Li substituting for Ta in trirutile Ta2VO6 (substituted fraction x = 1/8) was studied in GGA-PBEsol (remark: not the ground state), where its substitution energy equals 0.33 eV.

Within HSE06, the Ru6Al5P (001) surface in Immm (6.3-Å-thick slab) is found to have a work function of 4.71 eV.

Within r2SCAN+D4, the Li2Ba2SbBi (11-20) surface in P-6m2 (7.4-Å-thick slab) is found to have an ionization energy of 3.41 eV.

Within LDA, the ZrNi2Ge3 (101) surface in I4/mmm (7.7-Å-thick slab) (remark: doubtful: it includes the strain energy of another functional's geometry) is found to have a surface energy of 1.88 J/m2.

Within HSE06, Rb2NaIrCl6 in P-3m1 is found to have an energy of formation of -1.55 eV/atom.

the PdAuIn2 (110) surface in Fm-3m (4.7-Å-thick slab) was studied in rev-vdW-DF2, where its work function equals 4.65 eV.

Within r²SCAN, the Y2NiF8 (110) surface in C2/m (11.0-Å-thick slab) is found to have a surface energy of 1.13 J/m2.

the Zr4WZn3 (110) surface in P4/mmm (11.8-Å-thick slab) was studied in HSE06 (remark: doubtful: it includes the strain energy of another functional's geometry), where its surface energy equals 1.97 J/m2.

Within GGA-PBEsol, a neutral Te vacancy in a sheet of Ga2TeSe (32-atom cell) is found to have an ionization energy of 5.30 eV.

The (010) surface of In3AlN3P in Cm (10.7 Å film) was studied in HSEsol, where its calculated band gap equals 0.83 eV.

Within PET-OMAD-S (machine-learned potential), La5YSb6 in C2/m is found to have a volume of 33.2 Å³/atom.

A neutral Al antisite on the Pt site in CaPtPdAl2 in P4/nmm (40-atom supercell, referenced to the pure elements) was studied in HSE06 (remark: doubtful: it includes the strain energy of another functional's geometry), where its defect formation energy equals 2.63 eV.

Within SOGGA, a two-dimensional (2D) nanosheet of CrGaSe3 in Cmc2_1 (2 layers thick) is found to have an ionization energy of 5.48 eV.

Within r²SCAN, BaPtAuBiSb in P2_1/m is found to have a density of states within about 0.4 eV of the Fermi level of 0.337 states/eV per atom.

Within r2SCAN+rVV10, the Rb2HOBr (010) surface in P2_1/m (6.6-Å-thick slab) is found to have an electron affinity of 1.05 eV.

Within LDA, a two-dimensional (2D) nanosheet of Ta2CS2 is found to have a density of states within about 0.4 eV of the Fermi level of 0.276 states/eV per atom.